We ran DFT-r2SCAN on RaWS4 (space group P4/nbm) and found that its formation enthalpy is -1.21 eV per atom.
We ran DFT-r2SCAN on cubic Rb2InGaF6 (space group Fm-3m) and found that its formation enthalpy is -2.77 eV per atom.
When Ti9Ru15Ge8 (space group P42/nnm) is calculated with DFT-r2SCAN, the formation enthalpy is -0.72 eV per atom.
When triclinic NaCa6MnW8O32 (space group P1) is calculated with r2SCAN+U+rVV10, the formation enthalpy is -2.63 eV per atom.
We ran DFT-r2SCAN on β-PdBi2 and found that its formation enthalpy is -0.15 eV per atom.
When Hf3IrPtCuInSnSb (space group P3m1) is calculated with DFT-r2SCAN, the formation enthalpy is -0.77 eV per atom.
When orthorhombic Ga2S3 (space group Cmc2_1) is calculated with DFT-r2SCAN, the formation enthalpy is -0.80 eV per atom. Measurements on Ga2S3 (Cc) find a formation enthalpy of -122.8 kcal/mol (298 K).
We ran r2SCAN+rVV10 on orthorhombic Sr2SnO4 (space group Pbam) and found that its formation enthalpy is -2.68 eV per atom.